compound  space group  system  functional  remark  result
copper(I) gallium oxide  I4̄2d  -  WC  -  density of states N(E) averaged over approximately E_F ± 0.2 eV 0.555 states/eV per atom
SrCdSi  I4̄m2  on the lattice of SrAgSi  LDA  -  density of states N(E) averaged over approximately E_F ± 0.2 eV 0.506 states/eV per atom
NbRu₃  P6₃/mmc  -  PBEsol  -  density of states N(E) averaged over approximately E_F ± 0.2 eV 1.345 states/eV per atom
Y₆AlGaN₂  Fm3̄m  +6.75% shear strain between [110] and [001]  PBEsol  -  density of states N(E) averaged over approximately E_F ± 0.2 eV 0.380 states/eV per atom; total energy per atom referenced to zero strain 19.31 meV atom⁻¹; τ 4.385 GPa
VSn₂S₃Se₃  R3  -  HSE06+D3(BJ)  -  density of states N(E) averaged over approximately E_F ± 0.2 eV 0.217 states/eV per atom
Nb₂V₃Fe  R3̄m  +1.5% biaxial strain in the (0001) plane  MS1  -  density of states N(E) averaged over approximately E_F ± 0.2 eV 0.777 states/eV per atom; total energy per atom referenced to zero strain 4.840 meV atom⁻¹; average in-plane stress (tensile positive) 3.578 GPa
ZrRuAuZn  I-4m2  -  SCAN  -  density of states N(E) averaged over approximately E_F ± 0.2 eV 0.357 states/eV per atom; average electron speed at the Fermi level 6.390 10⁵ m/s
NiAuIn2  P4/mmm  at 10 GPa  r2SCAN-L  -  density of states N(E) averaged over approximately E_F ± 0.2 eV 0.279 states/eV per atom; average electron speed at the Fermi level 10.20 10⁵ m/s
ThSi2-type yttrium disilicide  -  -  rev-vdW-DF2  -  density of states N(E) averaged over approximately E_F ± 0.2 eV 0.382 states/eV per atom
Sb₂Al₃N₅  I4̄m2  at 3 GPa  r2SCAN  -  density of states N(E) averaged over approximately E_F ± 0.2 eV 0.197 states/eV per atom
Hg2SnPbAs4  I-42m  -  TM  -  density of states N(E) averaged over approximately E_F ± 0.2 eV 0.161 states/eV per atom
HfBC  P6₃/mmc  -  HSE06  -  density of states N(E) averaged over approximately E_F ± 0.2 eV 0.314 states/eV per atom
Ti₂Pt₂Au₂InAl  P4̄m2  -  LDA  -  density of states N(E) averaged over approximately E_F ± 0.2 eV 0.593 states/eV per atom
YCdGa  P6₃mc  at 4 GPa  WC  -  density of states N(E) averaged over approximately E_F ± 0.2 eV 0.172 states/eV per atom
Lu3RhNi2  P4/mmm  -  vdW-DF2  -  density of states N(E) averaged over approximately E_F ± 0.2 eV 0.659 states/eV per atom; VRH shear modulus G 34.87 GPa; aggregate Young's modulus Y (VRH) 92.82 GPa; single-crystal elastic constant C11 134.5 GPa; single-crystal elastic constant C12 71.27 GPa; single-crystal elastic constant C13 66.94 GPa
TiMnSb  P4/nmm  -  r2SCAN  -  density of states N(E) averaged over approximately E_F ± 0.2 eV 0.451 states/eV per atom
CdSnSe₂  P4/mmm  on the lattice of CdHgSe2  LDA (VWN)  -  density of states N(E) averaged over approximately E_F ± 0.2 eV 0.203 states/eV per atom; average electron speed at the Fermi level 7.523 10⁵ m/s
Mg₂Pd₂Sn  Immm  on the lattice of Mg2Pd2Ga  optB88-vdW  -  density of states N(E) averaged over approximately E_F ± 0.2 eV 0.396 states/eV per atom
Ba₂AuCu  R3m  +2.4% uniaxial strain along [1-100]  HSE06  -  density of states N(E) averaged over approximately E_F ± 0.2 eV 0.499 states/eV per atom; average electron speed at the Fermi level 3.994 10⁵ m/s; total energy per atom referenced to zero strain 2.380 meV atom⁻¹; tension-positive uniaxial stress 0.825 GPa
Mo₂RhCo  Pmmm  +1.2% uniaxial strain along [001]  r2SCAN  -  density of states N(E) averaged over approximately E_F ± 0.2 eV 0.579 states/eV per atom; average electron speed at the Fermi level 5.080 10⁵ m/s; total energy per atom referenced to zero strain 2.691 meV atom⁻¹; tension-positive uniaxial stress 5.149 GPa
CdSe  Fm-3m  +2.4% biaxial strain in the (110) plane, other dimensions held  MS2  -  density of states N(E) averaged over approximately E_F ± 0.2 eV 0.217 states/eV per atom; average electron speed at the Fermi level 3.282 10⁵ m/s; total energy per atom referenced to zero strain 11.93 meV atom⁻¹; average in-plane stress (tensile positive) 3.394 GPa
Cu₂PtNiAl₂  P4mm  -  PBEsol  -  density of states N(E) averaged over approximately E_F ± 0.2 eV 0.413 states/eV per atom
MgAgSe₂O₆  C2/m  +2.4% uniaxial strain along [100]  optB86b-vdW  -  density of states N(E) averaged over approximately E_F ± 0.2 eV 0.240 states/eV per atom
WRu2Li  Fm-3m  on the lattice of WRu2Zn  r2SCAN  -  density of states N(E) averaged over approximately E_F ± 0.2 eV 0.716 states/eV per atom; average electron speed at the Fermi level 4.172 10⁵ m/s; orientationally averaged unscreened plasma frequency 5.090 eV; directionally averaged resistivity–mean free path product 8.915 10⁻¹⁶ Ω m²
Pb5C4Ge  I-4m2  +1% biaxial strain in the (001) plane, other dimensions held  TPSS  -  density of states N(E) averaged over approximately E_F ± 0.2 eV 0.136 states/eV per atom
Rh₂CdHg₃  Cmmm  +3% uniaxial strain along [010], other dimensions held  PBEsol  -  density of states N(E) averaged over approximately E_F ± 0.2 eV 0.387 states/eV per atom; total energy per atom referenced to zero strain 7.774 meV atom⁻¹; tension-positive uniaxial stress 4.570 GPa
CV₂  P3̄m1  +3% uniaxial strain along [0001]  r2SCAN  -  density of states N(E) averaged over approximately E_F ± 0.2 eV 0.381 states/eV per atom; total energy per atom referenced to zero strain 12.56 meV atom⁻¹; tension-positive uniaxial stress 12.29 GPa
Ir₂PdGa  P4/mmm  on the lattice of Ir2NiGa  optB86b-vdW  -  density of states N(E) averaged over approximately E_F ± 0.2 eV 0.678 states/eV per atom; average electron speed at the Fermi level 3.986 10⁵ m/s
Y₂AgSn  Fm3̄m  -  LDA  -  density of states N(E) averaged over approximately E_F ± 0.2 eV 1.003 states/eV per atom; average electron speed at the Fermi level 2.359 10⁵ m/s
Ta2SiP3  P-4m2  on the lattice of Hf2SiP3  PBEsol  -  density of states N(E) averaged over approximately E_F ± 0.2 eV 0.307 states/eV per atom; orientationally averaged unscreened plasma frequency 3.441 eV; basal-plane Drude plasma energy ħω_p 3.946 eV; free-carrier plasma energy in the c direction 2.092 eV; directionally averaged resistivity–mean free path product 21.98 10⁻¹⁶ Ω m²; ab-plane ρ × λ 17.17 10⁻¹⁶ Ω m²
W₃Ta  Pmm2  -  PBEsol  doubtful  density of states N(E) averaged over approximately E_F ± 0.2 eV 0.689 states/eV per atom
niobium gallium carbide MAX phase  P6₃/mmc  +0.75% biaxial strain in the (0001) plane  HSE06  -  density of states N(E) averaged over approximately E_F ± 0.2 eV 0.351 states/eV per atom; total energy per atom referenced to zero strain 1.608 meV atom⁻¹; average in-plane stress (tensile positive) 1.838 GPa